First-principles data

clean (100) surface of TiN, H2 adsorbed on a full inhibitor layer of pyrrole (bound by pyrrole → C4H4N* + ½ H2; 3.9 per nm²), lateral cell area 1.78 nm², under 10 Pa of gas by transition-state theory on r²SCAN+rVV10 (remark: this method missed its lab check on layers' densities and losses; includes a rearrangement of the surface) → common logarithm of the fraction of sites occupied by the intact molecule at equilibrium at 250 °C, disregarding reactions -9.5
a-SiO2 slab with 4.1 surface OH per nm², reaction O-[C5H10F3Si]* + HfCl4 → O-HfCl3* + [C5H10F3Si]Cl at a full inhibitor layer of (dimethylamino)dimethyl(3,3,3-trifluoropropyl)silane (bound by SiMe2(C2H4CF3)(NMe2) + H* → SiC5H10F3* + C2H7N; 2.1 per nm²), less one molecule per cell,, lateral cell area 1.45 nm², under 10 Pa of gas by transition-state theory on r²SCAN+rVV10 (remark: not checked against measurements; one patch of a glass that a learned potential made; the slab has a lower form; with estimated vibrations) → log10 of net reaction events per site per second at 150 °C, disregarding competing reactions -5.5, log10 of net reaction events per site per second at 250 °C, disregarding competing reactions -4.6, log10 of net reaction events per site per second at 350 °C, disregarding competing reactions -4.0
hydroxyl-covered (-111) face of monoclinic-phase HfO2 with 2.3 singly coordinated and 2.3 bridging OH species per nm², tricarbonyl(trimethylenemethane)ruthenium adsorbed on a full inhibitor layer of (dimethylamino)trimethylsilane (bound by SiMe3(NMe2) + H* → SiC3H9* + C2H7N; 3.1 per nm²), in-plane cell area 1.31 nm² by optB88-vdW//r²SCAN+rVV10 (remark: not checked against measurements) → energy of molecular adsorption, with negative values meaning bound -0.55 eV
clean (110) facet of W, reaction [C6H6N]* + ZrCl4 → Cl* + [C6H6N]ZrCl3* at a full inhibitor layer of aniline (bound by aniline → C6H6N* + ½ H2; 2.7 per nm²), in-plane cell area 1.48 nm² by rev-vdW-DF2//r²SCAN+rVV10 (remark: not checked against measurements) → reaction energy from the separated reactants to the adsorbed products -1.05 eV